a-InGaZnO4 (low density, 5.24 g/cc), In atom (bonded to 5 O; 2.48 Å from the defect) at an O vacancy holding one H (charge -1; as H on metal; the missing O was bonded to 2 In and 1 Ga; nearest metals Ga at 1.8 Å, In at 2.2 Å, In at 2.5 Å, Ga at 3.2 Å and In at 3.5 Å)
functional: LAK on r2SCAN geometries
remark: such values missed their lab check, which had only other elements; a learned potential made the glass; metals trap two of the electrons, and in HSE06 such forms are almost never as stable as charge +1; includes a lasting rearrangement of the glass
nuclear quadrupole interaction constant C_Q(¹¹⁵In): 307 MHz

bare Si(100), with buckled dimers (p(2×2)), N atom (bonded to 2 C and Ta; one of 3 alike) of intact adsorbed Ta(NMe2)5, coverage 0.85 per nm²
functional: r2SCAN+rVV10
remark: partly dissociated, with a bond stretched by over 18%; at best metastable, as a reacted form is lower
minimum bond distance r_min(N–C): 1.45 Å
longest N–C bond: 1.46 Å
d_N-Ta: 1.96 Å
height z (z = 0 at the top heavy atom of the adsorbate-free surface): 3.3 Å

reaction Ta((CH3)3CN)(N(CH3)2)3(NH2)* → Ta((CH3)3CN)(N(CH3)2)2(NH2)* + N(CH3)2* on N-terminated ε-TaN(10-11)
functional: rev-vdW-DF2
Ta-N separation at the saddle point for the dissociating bond: 2.90 Å
modulus of the imaginary harmonic frequency of the transition structure on a rigid slab: 104 1/cm
q_Bader(ads) at the TS: -0.90 e
zero-point energy contribution to the forward activation barrier: 0.02 eV

AgPPd5 in P4/mmm, tetragonal, (100) top surface, current along [010], single crystal with fully diffuse surfaces
functional: r2SCAN + a Boltzmann size-effect model
remark: not checked against measurements; its bulk resistivity comes from a calculation that missed its lab check
thin-film resistivity at 295 K and 5 nm thickness: 17.8 μΩ cm
thin-film resistivity at 295 K and 10 nm thickness: 13.8 μΩ cm
thin-film resistivity at 295 K and 20 nm thickness: 11.4 μΩ cm

F-covered monoclinic ZrO2(-111), 18.0 F atoms/nm², ligand transfer F* + HI → I* + HF, which hands I to a top Zr atom (originally bonded to 5 F and 3 O), 1.33 nm² cell
functional: rev-vdW-DF2//r2SCAN+rVV10
remark: not checked against measurements; the starting site has a lower form; the surface is metastable, as it has a lower form
energy of adsorption before the reaction step (negative if bound): -0.29 eV
reaction energy from the separated reactants to the separated products: 0.57 eV
ΔE_rxn (separated reactants → adsorbed products, before desorption): 0.35 eV
desorption energy of the gaseous reaction product: 0.23 eV

oxygen vacancy near the a-HfO2/a-InGaZnO4 interface, 2.0 Å into the amorphous InGaZnO4 from interface 2, total charge +2, reaction: H in the O vacancy + H on a nearby anion → the vacancy + H2
functional: HISS + transition-state theory with a kT/h prefactor
remark: one path at one site in one model; an end point may not be fully relaxed; may include a change elsewhere in the stack; a higher saddle may be missing; not checked against measurements
log10 of the backward rate constant in s⁻¹, including ZPE correction, at 125 °C: 1.6
log10 of the backward rate constant in s⁻¹, including ZPE correction, at 400 °C: 6.4

a-SiO2 slab with 4.1 surface OH per nm², reaction MoCl5 → MoCl4* + Cl*, 1.45 nm² cell
functional: HSE06-D3(BJ)//r2SCAN+rVV10
remark: r2SCAN+rVV10 missed its lab check on barriers; one patch of a glass that a learned potential made; the slab has a lower form
E_a from the adsorbed state: 3.06 eV
ΔE‡ relative to the separated reactants: 1.91 eV

NTi in Fm-3m, cubic, sodium interstitial defect (Na_i)
functional: r2SCAN
remark: not checked against measurements
Na defect formation energy (reference: elemental bulk Na): 9.87 eV

otherwise H-saturated 4H-SiC(000-1), reaction SiHCl(g) → SiHCl* (addition to dangling bonds; the Si atom bridges the two sites) at two neighbouring top atoms (bare C and bare C), 0.98 nm² cell
functional: r2SCAN+rVV10
remark: not checked against measurements
reaction energy relative to the separated reactants: -4.81 eV

gaseous ZrEt, name: ethylzirconium
functional: CCSD(T)//ωB97X-D3(BJ)
remark: not checked against measurements; a ground state's spin is unsure
vertical ionization energy: 6.20 eV
adiabatic ionization energy (AIE) including structural rearrangement of the cation: 5.97 eV
vertical EA: 0.56 eV
adiabatic electron affinity: 0.65 eV

reaction PCl3(g) + e⁻ → PCl2(g) + Cl⁻(g)
functional: B2GP-PLYP-D3(BJ)//ωB97X-D3(BJ)
remark: not checked against measurements
thermodynamic energy threshold E_thr at 0 K: -0.33 eV

TiSi in Pnma, free-standing 0.54 nm thick (010) film, 3 atomic layers
functional: PBEsol on rescaled r2SCAN geometries
remark: not checked against measurements
excess energy with respect to bulk at 0 K: 0.725 eV/atom
excess energy per unit nominal surface area at 0 K: 2.17 J/m2

the gas-phase dissociation GaMe2(OMe)⁻ → GaMe2 + OCH3⁻
functional: ωB97M-V//ωB97X-D3(BJ)
remark: not checked against measurements; the ion is at best metastable
dissociation energy at 0 K: 2.53 eV

the gas-phase dissociative ionization e⁻ + TeMe(SiH3) → Te(SiH3) + CH3⁺ + 2 e⁻
functional: PBE0-D3(BJ)//ωB97X-D3(BJ)
remark: not checked against measurements
thermodynamic energy threshold E_thr at 0 K: 12.18 eV

rutile O2Ta in P4_2/mnm, tetragonal, r2SCAN structure
functional: r2SCAN + spin-orbit coupling + Boltzmann transport with a constant relaxation time
remark: the same calculation in r2SCAN missed its lab check on Hall coefficients for a constant mean free path; the lattice has imaginary phonons at 295 K in one or more functionals; so anisotropic that a polycrystal's value can lie far from the mean
normal Hall coefficient at 295 K (low field along a, negative for n-type conduction): -1.72 ×10⁻¹⁰ m³/C
normal Hall coefficient at 295 K in a weak magnetic field parallel to c (negative for n-type conduction): -3.59 ×10⁻¹⁰ m³/C
ordinary ⟨R_H⟩ (295 K, B → 0, orientation average): -2.34 ×10⁻¹⁰ m³/C

bare Ru(0001) surface, tetrakis(ethylmethylamido)hafnium adsorbed on a full inhibitor layer of pyridine (bound by pyridine → pyridine*; 2.5 per nm²), 1.57 nm² cell
functional: rev-vdW-DF2//r2SCAN+rVV10
remark: not checked against measurements; the inhibitors move aside, over an unknown barrier
molecular adsorption energy (negative if bound): -0.17 eV

InGaZnO4 (R3m) with Ge on 11.1% of the Ga sites (1.4×10²¹ cm⁻³), crystal with Ga and Zn in separate layers, periodic array of neutral dopants, at the undoped r2SCAN lattice, no spin-orbit coupling
functional: TASK on r2SCAN geometries
remark: the same calculation in HSE06 missed its lab check
optical effective mass along the c axis (undoped host, rigid bands, same electron concentration): 0.557 mₑ
optical effective mass normal to c of the undoped host at the same electron density in the rigid-band approximation: 0.444 mₑ

OH/NH-covered β-Si3N4(0001), with 6.0 OH nm⁻² and 6.0 NH nm⁻², reaction N-H* + MoOF4 → N-MoOF3* + HF, 1.50 nm² cell
functional: HSE06-D3(BJ)//r2SCAN+rVV10
remark: r2SCAN+rVV10 missed its lab check on barriers; a lower path may exist; includes a surface proton's move; the slab has a lower form
E_a from the adsorbed state: 2.44 eV

the gas-phase dissociative ionization e⁻ + dmamp → (CH3)2NCH2C(CH3)2⁺ (rearranged) + O + 2 e⁻, parent molecule: 1-dimethylamino-2-methyl-2-propoxyl radical
functional: B2GP-PLYP-D3(BJ)//ωB97X-D3(BJ)
remark: not checked against measurements
thermodynamic energy threshold E_thr at 0 K: 9.16 eV

aqueous cleavage of the Si-O bond of SiF2-O in the ring SiF2O(SiH2O)3 (a cluster model of SiO2) by HF, 3 further explicit waters, etchant at 1 mol/L, associative path
functional: ωB97M-V/C-PCM//B3LYP-D4
remark: this method missed its lab check
Gibbs free energy change from the separated reactants to the fourth intermediate (an adduct) at 25 °C: 35.8 kJ/mol
free energy of the Si–O bond-breaking transition state TS4 relative to the isolated reactants at 25 °C: 45.7 kJ/mol
G(product complex) − G(separated reactants) at 25 °C: 42.4 kJ/mol

a-HfO2 slab with 6.7 surface OH per nm², reaction O-H* + MoCl5 → O-MoCl4* + HCl at a full inhibitor layer of aniline (bound by aniline + OH* → C6H6N* + H2O; 4.2 per nm²), less one molecule per cell,, 1.19 nm² cell
functional: HSE06-D3(BJ)//r2SCAN+rVV10
remark: not checked against measurements; one patch of a glass that a learned potential made
ΔE‡ relative to the separated reactants: -1.25 eV
E_a from the adsorbed state: 0.73 eV
increase in TS energy caused by the inhibitor, relative to the uninhibited surface, each at its best site: 1.11 eV

Cu adatom on Al/Cu-terminated D513 Cu2Al3(11-20), ideal cut
functional: PBEsol + transition-state theory with r2SCAN vibrations
remark: the same calculation in r2SCAN missed its lab check on pure metals' adatoms; this ideal face wouldn't be stable in equilibrium; the path runs obliquely to this direction
log10[D_d (cm²/s)] along [001] at T = 300 °C: -16.5

the gas-phase reaction Hf(N(CH3)2)4 + SiH3NHSiH3 → Hf(N(SiH3)2)(N(CH3)2)3 + HN(CH3)2, second reactant: a molecular model of an imide bridge; surface modeled: silicon nitride
functional: transition-state theory with Eckart tunneling on ωB97M-V//ωB97X-D3(BJ)
remark: not checked against measurements; overstated, as the saddle lies below the reactants
log10 P_rxn (per collision, T = 100 °C, high-pressure limit): -6.4
log10 P_rxn (per collision, T = 200 °C, high-pressure limit): -6.5
log10 P_rxn (per collision, T = 300 °C, high-pressure limit): -6.5
log10 P_rxn (per collision, T = 400 °C, high-pressure limit): -6.5

Al_W substitutional defect in amorphous W4N, mean over sites
functional: PBEsol on r2SCAN geometries
remark: not checked against measurements; a learned potential made the glass; sites were chosen for an easy hop of the host's atom
dopant–vacancy pair binding energy, adjacent W vacancy, positive if attractive: 0.19 eV
hopping barrier to a neighbouring vacant W site: 0.32 eV
vacancy-hop activation energy relative to W self-diffusion (migration barrier difference minus binding energy): -0.60 eV